{"compound": "amorphous InGaZnO4", "system": "O atom (bonded to 1 In, 1 Ga and 2 Zn; 2.64 Å from the defect) at interstitial H (charge -1; as a hydroxyl; nearest metals Ga at 2.3 Å, Ga at 2.4 Å, Zn at 2.4 Å, In at 2.6 Å and Zn at 2.7 Å)", "method": "DFT (r2SCAN)", "remark": "such values missed their lab check; a learned potential made the glass; it may ionize in a larger cell; metals trap two of the electrons, and in HSE06 such forms are almost never as stable as charge +1; includes a lasting rearrangement of the glass", "¹⁷O quadrupolar coupling constant C_Q [MHz]": 3.14, "quadrupolar asymmetry parameter ηQ": 0.70}